First-principles data

With HSE, we obtain for interstitial O in amorphous In-Zn oxide (In:Zn = 1:5) (remark: a learned potential made the glass; not checked against measurements, and a related check on crystals missed) a standard deviation over sites of the transition level (0/-2) of 0.23 eV and a standard deviation over sites of the transition level above valence band (0/-2) of 0.18 eV.
Calculations on Sn_{B} in Al7 B1 N8 (Cm) (ordered alloy) with DD-RSH-CAM yield a distance from the Sn atom to its nearest neighbour, N (charge +1) of 2.04 Å, a displacement of the Sn atom from the lattice site (charge +1) of 0.08 Å, a distance from the Sn atom to its nearest neighbour, N (charge -1) of 2.13 Å and a displacement of the Sn atom from the lattice site (charge -1) of 0.16 Å.
With r2SCAN+rVV10, we obtain for HNMe2 adsorbed on bare monoclinic HfO2(001) (molecular adsorbate, areal density 0.95 nm⁻²) (remark: the surface is metastable, as it has a lower form) a net Bader charge on the adsorbate of 0.10 e and a vacuum level shift on adsorption of -1.00 eV.
Calculations on the fragmentation of adsorbed SiH2OH into SiH2 and OH adspecies on Si-terminated t-MoSi2(112) with harmonic transition-state theory on r2SCAN+rVV10//rev-vdW-DF2 (remark: the same calculation in rev-vdW-DF2 missed its lab check on barriers) yield a log10 of the forward rate constant in s⁻¹ (200 °C) of 11.5, a log10 of the forward rate constant in s⁻¹ (300 °C) of 11.7, a log10 of the forward rate constant in s⁻¹ (400 °C) of 11.9 and a log10 of the backward rate constant in s⁻¹ (300 °C, per site at unit coverages) of 7.5.